rhombohedral KYTe₂ (R3̄m)
functional: r2SCAN
hole mass in the lightest direction: 0.40 mₑ
hole mass in the heaviest direction: 2.63 mₑ
density-of-states mass of the holes: 1.10 mₑ
holes' distance to the next band at their edge: 0.00 eV
holes' least distance to the next band, among the states near their edge: 0.00 eV
distance from the holes' edge to the other spin's: 0.00 eV

tetragonal Li₂HgSiO₄ (I4̄2m)
functional: r2SCAN
hole mass in the lightest direction: 1.15 mₑ
hole mass in the heaviest direction: 5.66 mₑ
density-of-states mass of the holes: 4.75 mₑ
holes' distance to the next band at their edge: 1.17 eV
holes' least distance to the next band, among the states near their edge: 0.98 eV
distance from the holes' edge to the other spin's: 0.00 eV

tetragonal Li₄TeO₅ (I4/m)
functional: r2SCAN
hole mass in the lightest direction: 4.83 mₑ
hole mass in the heaviest direction: 7.13 mₑ
distance from the holes' edge to the other spin's: 0.00 eV
holes' distance to the next band at their edge: 0.76 eV